Computed values

substrate-free HfO$_{2}$ film 8 cation layers thick, cut parallel to the (110) plane of the monoclinic P21/c crystal, surface loading of 1 H$_{2}$O for every 38 Å² of each face; PBEsol on r2SCAN+rVV10 geometries (remark: not checked against measurements); energy relative to the bulk monoclinic (P21/c) phase and free H2O at 0 K: 214.1 meV per cation
freestanding (010)-oriented Hf$_{0.5}$Zr$_{0.5}$O$_{2}$ thin film 6 cation layers thick, cut from the ferroelectric orthorhombic Pca2_1 phase, polar axis along c, alternating Hf and Zr planes, 4 H$_{2}$O adsorbed per 27 Å² surface cell on each side; one-shot HSE06 on r2SCAN+rVV10 orbitals and geometries (remark: not checked against measurements); energy relative to the bulk monoclinic (P21/c) phase and free H2O at 0 K: -102.5 meV per cation; energy of the crystal that it was cut from relative to the bulk monoclinic (P21/c) phase: 66.1 meV per cation
unsupported (110) nanosheet comprising 6 cationic layers of t-ZrO$_{2}$ (P42/nmc), Miller indices referred to a 3.6 × 3.6 × 5.2 Å cell, 3 H$_{2}$O adsorbed per 26 Å² surface cell on each side; LDA on r2SCAN+rVV10 geometries (remark: not checked against measurements); energy relative to the bulk monoclinic (P21/c) phase and free H2O at 0 K: -254.2 meV per cation; energy of the crystal that it was cut from relative to the bulk monoclinic (P21/c) phase: 54.7 meV per cation